With r²SCAN, we obtain for TiVRu<sub>2</sub> (P4/mmm, no. 123) a colour CIELAB (L*) of 83, a colour CIELAB (a*) of -1, a colour CIELAB (b*) of -2 and a colour CIELAB (C*) of 2.
Calculations on PdGa<sub>5</sub> (I4/mcm, no. 140) with r²SCAN yield a colour CIELAB (L*) of 88, a colour CIELAB (a*) of -1, a colour CIELAB (b*) of 0.00 and a colour CIELAB (C*) of 1.
Calculations on Ca2AuZn2 (C2/m) with r²SCAN yield a colour CIELAB (L*) of 84, a colour CIELAB (a*) of 3, a colour CIELAB (b*) of 5 and a colour CIELAB (C*) of 6.
With r²SCAN, we obtain for CaRhAl<sub>4</sub> (Pmma, no. 51) a colour CIELAB (L*) of 80, a colour CIELAB (a*) of 1, a colour CIELAB (b*) of 0.00 and a colour CIELAB (C*) of 1.
Calculations on Ca<sub>2</sub>Rh<sub>2</sub>Ge (C2/c, no. 15) with r²SCAN yield a colour CIELAB (L*) of 77, a colour CIELAB (a*) of -1, a colour CIELAB (b*) of 1 and a colour CIELAB (C*) of 2.
With r²SCAN, we obtain for HfZr<sub>2</sub>Pd<sub>4</sub>P<sub>4</sub> (Pm, no. 6) a colour CIELAB (L*) of 76, a colour CIELAB (a*) of -1, a colour CIELAB (b*) of 4 and a colour CIELAB (C*) of 4.
With r²SCAN, we obtain for VRu<sub>2</sub>Be (P4/mmm, no. 123) a colour CIELAB (L*) of 82, a colour CIELAB (a*) of 0.00, a colour CIELAB (b*) of -3 and a colour CIELAB (C*) of 3.
With r²SCAN, we obtain for ScCu<sub>5</sub> (P6/mmm, no. 191) a colour CIELAB (L*) of 80, a colour CIELAB (a*) of 3, a colour CIELAB (b*) of 6 and a colour CIELAB (C*) of 6.